compound & symmetry & case & functional & computed band-gap energy [eV] \\
\hline
WPt12 & Im-3 & - & r2SCAN meta-GGA & 0.00 \\
Hg$_2$MgSSe$_2$ & #1 & - & HSE06 hybrid DFT & 1.12 \\
Zn2PAt & I-42d & (110) surface, 6.3 Å film & HSE06 hybrid DFT & 2.95 \\
IrMnSi$_2$ & #12 & - & HSE06 hybrid DFT & 0.00 \\
YInSe2 & R3m & - & HISS & 1.35 \\
Pt$_{12}$CrV$_3$ & #229 & - & PBEsol+DMFT & 0.00 \\
Ti3Nb2Ru5 & P2/m & (110) surface, 8.4 Å film & HISS & 0.00 \\
MgB & R-3m & (11-20) surface, 4.7 Å film & HSE06 hybrid DFT & 0.00 \\
L10 NiFe & P4/mmm & - & DFT (PBEsol) & 0.00 \\
GaMnSc$_2$C & #12 & - & PBEsol+DMFT & 0.00 \\
ordered Cd$_{0.75}$Hg$_{0.25}$S$_{0.5}$Se$_{0.5}$ & #160 & (11-20)-oriented surface, 8.4 Å thick & HSE12 & 2.40 \\
ordered Hg$_{0.75}$Zn$_{0.25}$Se$_{0.5}$Te$_{0.5}$ & #160 & - & GAM & 0.00 \\
Fe2P2O7 & - & (010) film, about 12 Å thick, with Co for the outermost Fe & HISS & 3.91 \\
ordered Sc$_{0.6}$In$_{0.2}$Ga$_{0.2}$N & #44 & (010)-oriented surface, 9.0 Å thick & HISS & 2.67 \\
Zn$_5$Pd$_2$ & - & (100) surface slab, ca. 13 Å thick, outermost zinc exchanged for lithium & HSE06 hybrid DFT & 0.00 \\
MoNb$_2$Ge$_6$ & #21 & - & HSE06 hybrid DFT & 0.00 \\